Calculated properties

G0W0@ωB97X-D3(BJ)//ωB97X-D3(BJ) gives gaseous C2H5Br (name: bromoethane) (remark: not checked against measurements) a negative of the energy of occupied level 7 relative to vacuum, counted from the highest, degenerate levels grouped of 20.7 eV, a negative of the energy of occupied level 8 relative to vacuum, counted from the highest, degenerate levels grouped of 23.5 eV and a negative of the energy of occupied level 9 relative to vacuum, counted from the highest, degenerate levels grouped of 25.9 eV.

G0W0@ωB97X-D3(BJ)//ωB97X-D3(BJ) predicts that gaseous HfCp(OH)3 (name: (cyclopentadienyl)trihydroxohafnium) (remark: not checked against measurements) has a negative of the energy of occupied level 7 relative to vacuum, counted from the highest, degenerate levels grouped of 14.0 eV, a negative of the energy of occupied level 8 relative to vacuum, counted from the highest, degenerate levels grouped of 16.2 eV, a negative of the energy of occupied level 9 relative to vacuum, counted from the highest, degenerate levels grouped of 17.8 eV, a negative of the energy of occupied level 10 relative to vacuum, counted from the highest, degenerate levels grouped of 18.3 eV, a negative of the energy of occupied level 11 relative to vacuum, counted from the highest, degenerate levels grouped of 22.8 eV and a negative of the energy of occupied level 12 relative to vacuum, counted from the highest, degenerate levels grouped of 27.3 eV.

G0W0@ωB97X-D3(BJ)//ωB97X-D3(BJ) gives gaseous IF4 (name: iodine tetrafluoride) (remark: not checked against measurements) a negative of the energy of occupied level 7 relative to vacuum, counted from the highest, degenerate levels grouped of 16.1 eV, a negative of the energy of occupied level 8 relative to vacuum, counted from the highest, degenerate levels grouped of 16.6 eV, a negative of the energy of occupied level 9 relative to vacuum, counted from the highest, degenerate levels grouped of 17.1 eV, a negative of the energy of occupied level 10 relative to vacuum, counted from the highest, degenerate levels grouped of 17.8 eV, a negative of the energy of occupied level 11 relative to vacuum, counted from the highest, degenerate levels grouped of 18.9 eV and a negative of the energy of occupied level 12 relative to vacuum, counted from the highest, degenerate levels grouped of 24.8 eV.

G0W0@ωB97X-D3(BJ)//ωB97X-D3(BJ) predicts that gaseous Mo(PF3) (name: (trifluorophosphine)molybdenum) (remark: not checked against measurements; a ground state's spin is unsure) has a negative of the energy of occupied level 7 relative to vacuum, counted from the highest, degenerate levels grouped of 12.6 eV, a negative of the energy of occupied level 8 relative to vacuum, counted from the highest, degenerate levels grouped of 14.8 eV, a negative of the energy of occupied level 9 relative to vacuum, counted from the highest, degenerate levels grouped of 15.2 eV, a negative of the energy of occupied level 10 relative to vacuum, counted from the highest, degenerate levels grouped of 15.4 eV, a negative of the energy of occupied level 11 relative to vacuum, counted from the highest, degenerate levels grouped of 16.4 eV and a negative of the energy of occupied level 12 relative to vacuum, counted from the highest, degenerate levels grouped of 17.6 eV.

G0W0@ωB97X-D3(BJ)//ωB97X-D3(BJ) predicts that gaseous SiH2(iPr) (name: dihydrido(isopropyl)silicon) (remark: not checked against measurements) has a negative of the energy of occupied level 7 relative to vacuum, counted from the highest, degenerate levels grouped of 13.9 eV, a negative of the energy of occupied level 8 relative to vacuum, counted from the highest, degenerate levels grouped of 14.5 eV, a negative of the energy of occupied level 9 relative to vacuum, counted from the highest, degenerate levels grouped of 14.9 eV, a negative of the energy of occupied level 10 relative to vacuum, counted from the highest, degenerate levels grouped of 15.7 eV, a negative of the energy of occupied level 11 relative to vacuum, counted from the highest, degenerate levels grouped of 16.7 eV and a negative of the energy of occupied level 12 relative to vacuum, counted from the highest, degenerate levels grouped of 17.2 eV.

G0W0@ωB97X-D3(BJ)//ωB97X-D3(BJ) gives gaseous MoCpH(CO)3 (name: tricarbonyl(cyclopentadienyl)hydridomolybdenum) (remark: not checked against measurements) a negative of the energy of occupied level 7 relative to vacuum, counted from the highest, degenerate levels grouped of 14.5 eV, a negative of the energy of occupied level 8 relative to vacuum, counted from the highest, degenerate levels grouped of 14.7 eV, a negative of the energy of occupied level 9 relative to vacuum, counted from the highest, degenerate levels grouped of 15.1 eV, a negative of the energy of occupied level 10 relative to vacuum, counted from the highest, degenerate levels grouped of 15.6 eV, a negative of the energy of occupied level 11 relative to vacuum, counted from the highest, degenerate levels grouped of 18.2 eV and a negative of the energy of occupied level 12 relative to vacuum, counted from the highest, degenerate levels grouped of 18.2 eV.

G0W0@ωB97X-D3(BJ)//ωB97X-D3(BJ) gives gaseous Ge(vinyl)4 (name: tetravinylgermane) a negative of the energy of occupied level 7 relative to vacuum, counted from the highest, degenerate levels grouped of 15.0 eV, a negative of the energy of occupied level 8 relative to vacuum, counted from the highest, degenerate levels grouped of 15.6 eV, a negative of the energy of occupied level 9 relative to vacuum, counted from the highest, degenerate levels grouped of 16.8 eV, a negative of the energy of occupied level 10 relative to vacuum, counted from the highest, degenerate levels grouped of 18.7 eV and a negative of the energy of occupied level 11 relative to vacuum, counted from the highest, degenerate levels grouped of 19.7 eV.

G0W0@ωB97X-D3(BJ)//ωB97X-D3(BJ) gives gaseous Ru(allyl)Br(CO)2 (name: (allyl)bromodicarbonylruthenium) (remark: not checked against measurements) a negative of the energy of occupied level 7 relative to vacuum, counted from the highest, degenerate levels grouped of 11.0 eV, a negative of the energy of occupied level 8 relative to vacuum, counted from the highest, degenerate levels grouped of 12.3 eV, a negative of the energy of occupied level 9 relative to vacuum, counted from the highest, degenerate levels grouped of 14.2 eV, a negative of the energy of occupied level 10 relative to vacuum, counted from the highest, degenerate levels grouped of 15.5 eV, a negative of the energy of occupied level 11 relative to vacuum, counted from the highest, degenerate levels grouped of 16.1 eV and a negative of the energy of occupied level 12 relative to vacuum, counted from the highest, degenerate levels grouped of 16.3 eV.

G0W0@ωB97X-D3(BJ)//ωB97X-D3(BJ) predicts that gaseous ReBr4 (name: rhenium tetrabromide) (remark: not checked against measurements) has a negative of the energy of occupied level 7 relative to vacuum, counted from the highest, degenerate levels grouped of 11.7 eV, a negative of the energy of occupied level 8 relative to vacuum, counted from the highest, degenerate levels grouped of 11.8 eV, a negative of the energy of occupied level 9 relative to vacuum, counted from the highest, degenerate levels grouped of 11.9 eV, a negative of the energy of occupied level 10 relative to vacuum, counted from the highest, degenerate levels grouped of 12.3 eV, a negative of the energy of occupied level 11 relative to vacuum, counted from the highest, degenerate levels grouped of 12.5 eV and a negative of the energy of occupied level 12 relative to vacuum, counted from the highest, degenerate levels grouped of 12.9 eV.

G0W0@ωB97X-D3(BJ)//ωB97X-D3(BJ) predicts that gaseous Se(iPr) (name: isopropylselenium) (remark: not checked against measurements) has a negative of the energy of occupied level 7 relative to vacuum, counted from the highest, degenerate levels grouped of 14.2 eV, a negative of the energy of occupied level 8 relative to vacuum, counted from the highest, degenerate levels grouped of 14.7 eV, a negative of the energy of occupied level 9 relative to vacuum, counted from the highest, degenerate levels grouped of 15.3 eV, a negative of the energy of occupied level 10 relative to vacuum, counted from the highest, degenerate levels grouped of 16.0 eV, a negative of the energy of occupied level 11 relative to vacuum, counted from the highest, degenerate levels grouped of 18.9 eV and a negative of the energy of occupied level 12 relative to vacuum, counted from the highest, degenerate levels grouped of 21.1 eV.

G0W0@ωB97X-D3(BJ)//ωB97X-D3(BJ) predicts that gaseous Co(NMe2) (name: (dimethylamido)cobalt) (remark: not checked against measurements; a ground state's spin is unsure; spin-contaminated) has a negative of the energy of occupied level 7 relative to vacuum, counted from the highest, degenerate levels grouped of 9.6 eV, a negative of the energy of occupied level 8 relative to vacuum, counted from the highest, degenerate levels grouped of 9.8 eV, a negative of the energy of occupied level 9 relative to vacuum, counted from the highest, degenerate levels grouped of 10.6 eV, a negative of the energy of occupied level 10 relative to vacuum, counted from the highest, degenerate levels grouped of 10.9 eV, a negative of the energy of occupied level 11 relative to vacuum, counted from the highest, degenerate levels grouped of 11.1 eV and a negative of the energy of occupied level 12 relative to vacuum, counted from the highest, degenerate levels grouped of 11.7 eV.

G0W0@ωB97X-D3(BJ)//ωB97X-D3(BJ) predicts that gaseous AsH(NH2) (name: amidohydridoarsenic) (remark: not checked against measurements) has a negative of the energy of occupied level 7 relative to vacuum, counted from the highest, degenerate levels grouped of 17.2 eV, a negative of the energy of occupied level 8 relative to vacuum, counted from the highest, degenerate levels grouped of 19.1 eV, a negative of the energy of occupied level 9 relative to vacuum, counted from the highest, degenerate levels grouped of 19.9 eV and a negative of the energy of occupied level 10 relative to vacuum, counted from the highest, degenerate levels grouped of 27.2 eV.

G0W0@ωB97X-D3(BJ)//ωB97X-D3(BJ) gives gaseous BMe2(NC4H8) (name: dimethyl(pyrrolidino)borane) a negative of the energy of occupied level 7 relative to vacuum, counted from the highest, degenerate levels grouped of 13.3 eV, a negative of the energy of occupied level 8 relative to vacuum, counted from the highest, degenerate levels grouped of 13.6 eV, a negative of the energy of occupied level 9 relative to vacuum, counted from the highest, degenerate levels grouped of 14.0 eV, a negative of the energy of occupied level 10 relative to vacuum, counted from the highest, degenerate levels grouped of 14.4 eV, a negative of the energy of occupied level 11 relative to vacuum, counted from the highest, degenerate levels grouped of 14.8 eV and a negative of the energy of occupied level 12 relative to vacuum, counted from the highest, degenerate levels grouped of 16.7 eV.